transition state of the gas-phase ligand exchange SiBr4 + Al(N(CH3)2)3 → SiBr3N(CH3)2 + Al(N(CH3)2)2Br, on the singlet surface by ωB97X-D3(BJ) => Si-Br distance (breaking bond) 2.23 Å, Mayer bond order of the breaking Si–Br bond 1.06, Al-N distance (breaking bond) 1.84 Å, Mayer bond order of the breaking Al–N bond 0.89, length of the forming Si–N bond 2.89 Å, Mayer bond order of the incipient Si···N bond 0.15